Calculated properties

## amorphous-phase InGaZnO₄, interstitial H (charge 0; as H on metal; nearest metals Zn at 1.7 Å, Zn at 2.7 Å, Zn at 2.8 Å, Ga at 2.9 Å and Zn at 3.0 Å)
HSE06 on r2SCAN geometries results
remark: not checked against measurements; a learned potential made the glass; this form is never the stable one in HSE06
standard deviation of the full EPR spectrum due to In, Ga and H hyperfine splittings: 19.9 mT
root-mean-square width of the entire electron spin resonance spectrum arising from indium, gallium and hydrogen hyperfine interactions (neglecting the nucleus that broadens it most): 2.4 mT
participation ratio (PR) of the spin density as a fraction of a roughly 170-atom cell: 0.027